Simulation summary

When P substituting for As in Cu9SbAs2S12 (I-42m) (1 in 4) is calculated with DFT (LDA) (remark: doubtful: it includes the strain energy of another functional's geometry), the ΔE$_{sub}$ is -0.58 eV.
When Cl substituting for Te (next to 1 Cd, 2 Hg and 1 Mg) in MgCd2HgTe4 (Pm) (1 in 16) is calculated with AM05 (remark: doubtful: it includes the strain energy of another functional's geometry), the ΔE$_{sub}$ is -0.13 eV.
When Ge substituting for Si (site 3 of 4) in SiO2 (P21/c) (1 in 16) is calculated with MACE-MPA-0 (machine-learned potential), the ΔE$_{sub}$ is 3.71 eV.
We ran hybrid DFT (HSE06) on P substituting for O (site 2 of 4) in alpha-Cu3V2O8 (P-1) (1 in 16) (remark: doubtful) and found that its ΔE$_{sub}$ is 3.81 eV.
We ran DFT (r2SCAN) on Sn at the vanadium position (Sn$_{\mathrm{V}}$) in VW$_{2}$ (#139) (1 out of 9) and found that its ΔE$_{sub}$ is 2.37 eV.
We ran MACE-MPA-0+D3(BJ) (machine-learned potential) on In at the Zn position (In$_{\mathrm{Zn}}$) (site 1 of 3) in MgCdZn$_{6}$S$_{8}$ (#111) (1 out of 12) and found that its ΔE$_{sub}$ is 0.67 eV.
We ran SevenNet-0 (machine-learned potential) on N substituting for O in Y4O (Pm-3m) (1 in 8) and found that its ΔE$_{sub}$ is 2.61 eV.
We ran DFT (r2SCAN) on Si substituting for Nb in NbB2 (P-3m1) (1 in 18) and found that its ΔE$_{sub}$ is 5.19 eV.